Computed values

DFT-PBEsol run on Nb2C (P-3m1), Ag substituting for Nb, 1 in 18 finished: density of states within about 0.4 eV of the Fermi level = 0.471 states/eV per atom
SG4 run on LaIr4B4 (P42/n), Al(B), site fraction 1/16 finished: density of states within about 0.4 eV of the Fermi level = 0.317 states/eV per atom
r2SCAN+rVV10 run on Co4Ag5Cu3 (P3m1), Fe(Cu) (site 3 of 3), Fe doping level: 16.7% finished: density of states within about 0.4 eV of the Fermi level = 0.568 states/eV per atom, spin polarisation near the Fermi level = -53.48 %, net spin moment of the cell = 18.51 μB, largest spin moment on one atom = 3.068 μB
DFT-PBEsol run on Al5N4P (I-4m2), Va(Al)^{×} (site 3 of 3), 50 atoms/cell finished: density of states within about 0.4 eV of the Fermi level = 0.133 states/eV per atom
HSEsol run on Ca3Mg2Al (P2/m), Va(Mg)^{×} (next to 8 Ca and 6 Mg), 48 atoms/cell finished: density of states within about 0.4 eV of the Fermi level = 0.572 states/eV per atom
N12 run on Pt5Se7Te3 (Cm) finished: density of states within about 0.4 eV of the Fermi level = 0.332 states/eV per atom
AM05 run on ZrNb2Si2C5 (P3m1) finished: density of states within about 0.4 eV of the Fermi level = 0.301 states/eV per atom
DFT-r2SCAN run on HfTaSSe3 (P3m1) finished: density of states within about 0.4 eV of the Fermi level = 0.345 states/eV per atom